Cr2SrO4 [P2/c, No. 13] by r2SCAN+U → largest atomic moment 2.43 μB, magnetisation 0.00 T, lead of parallel spins over the best other order -32 meV per magnetic atom
LiEuF3 [P63/mmc] by r2SCAN+rVV10 (remark: the magnetic order is undecided) → largest atomic moment 6.76 μB, magnetisation 1.12 T, size of the spin polarisation at Fermi level 98 %, lead of parallel spins over the best other order 1 meV per magnetic atom
Hg2Ce [P6/mmm, No. 191] by PBE → largest atomic moment 1.14 μB, magnetisation 0.21 T, size of the spin polarisation at Fermi level 74 %, lead of parallel spins over the best other order 0.0 meV per magnetic atom
TiMnO4 [Pmn2_1, No. 31] by r2SCAN → largest atomic moment 2.46 μB, magnetisation 0.00 T, lead of parallel spins over the best other order -30 meV per magnetic atom
Ni2LaSbO6 [P6_3/m, No. 176] by r2SCAN+rVV10 → largest atomic moment 1.62 μB, magnetisation 0.00 T, lead of parallel spins over the best other order -3 meV per magnetic atom
Li2MnTeO6 [P-31c] by PBE → largest atomic moment 2.36 μB, magnetisation 0.00 T, lead of parallel spins over the best other order -12 meV per magnetic atom
OsTiMgLiO6 [R3, No. 146] by r2SCAN+U → largest atomic moment 1.27 μB, magnetisation 0.00 T, lead of parallel spins over the best other order -63 meV per magnetic atom
CuFeO3 [Imm2] by r2SCAN → largest atomic moment 3.43 μB, magnetisation 0.00 T, size of the spin polarisation at Fermi level 0.0 %